Zr2Ir [I4/mcm], (101) surface, 4.3 Å film
functional: LDA
vacuum work function: 3.9 eV

Sc$_{3}$AsS$_{2}$ (10$\bar{1}$0) surface [P$\bar{3}$m1], 12.9 Å thick
functional: HSE06
vacuum work function: 3.6 eV

Pd$_{3}$Co (110) surface [P4/mmm], 3.8 Å thick
functional: HSE12s
vacuum work function: 4.7 eV

Al$_{2}$LaBaGe$_{2}$ (11$\bar{2}$0) surface [P$\bar{3}$m1], 6.4 Å thick
functional: r²SCAN+SOC
vacuum work function: 3.6 eV

GaInTi$_{2}$ (110) surface [P4/mmm], 6.1 Å thick
functional: PBEsol
vacuum work function: 4.2 eV

IrRuLa$_{4}$ (100) surface [Cmmm], 14.1 Å thick
functional: r²SCAN
vacuum work function: 2.6 eV

MgTi4Rh5 [P4/mmm], (110) surface, 6.6 Å film
functional: HSE06
vacuum work function: 4.4 eV

IrV$_{5}$ (100) surface [Cmmm], 4.3 Å thick
functional: r²SCAN
vacuum work function: 4.7 eV

Sc2Fe2CSn2 [C2/m], (010) surface, 8.4 Å film
functional: r²SCAN+rVV10
vacuum work function: 3.9 eV

Co$_{2}$BaN$_{2}$ (101) surface [I4/mcm], 10.0 Å thick
functional: WC
vacuum work function: 2.8 eV

NiHfGe (10$\bar{1}$0) surface [P6$_{3}$mc], 10.6 Å thick
functional: PBEsol
vacuum work function: 4.9 eV

Mo$_{13}$W$_{2}$ (110) surface [P$\bar{1}$], 8.4 Å thick
functional: HSE06
remark: doubtful: a label or description may not fit the structure that was computed
vacuum work function: 3.6 eV

Sc$_{6}$Sb$_{3}$AsSe$_{2}$ (010) surface [C2/m], 11.8 Å thick
functional: r²SCAN+D3(BJ)
vacuum work function: 3.7 eV

Sc2RhZn [Fm-3m], (110) surface, 11.5 Å film
functional: PBEsol
vacuum work function: 3.7 eV

MoW$_{6}$ (001) surface [Fmmm], 15.6 Å thick
functional: HSE06
remark: doubtful
vacuum work function: 5.0 eV

Mn2Ga2Si, (0001) film, about 10 Å thick (on the ordered crystal's own axes), with Pb for the outermost Ga
functional: HSEsol
remark: doubtful
vacuum work function: 4.0 eV

AuScSi (11$\bar{2}$0) surface [P$\bar{6}$m2], 8.4 Å thick
functional: r²SCAN+rVV10
vacuum work function: 4.4 eV

Ni$_{2}$Co (001) surface [C2/c], 12.0 Å thick
functional: PBEsol
vacuum work function: 5.2 eV

Sc2AuAl3 [P63/mmc], (10-10) surface, 13.9 Å film
functional: HSE06
vacuum work function: 3.6 eV

AuPdCa$_{2}$ (110) surface [Fm$\bar{3}$m], 12.5 Å thick
functional: PBEsol
vacuum work function: 2.9 eV

Ni$_{3}$PtFe$_{3}$Mn (110) surface [P4mm], 3.7 Å thick
functional: WC
vacuum work function: 4.5 eV

Sc5Sb4S [I4/mmm], (100) surface, 8.1 Å film
functional: HSE06
vacuum work function: 3.9 eV

WTaSi, slab model of the (010) surface, ~9 Å slab cut parallel to {100} of the tetragonal parent structure, with Nb occupying the outermost Ta sites
functional: PBEsol
vacuum work function: 4.0 eV

ScGe2 [Cmcm], (100) surface, 3.9 Å film
functional: PBEsol
vacuum work function: 4.2 eV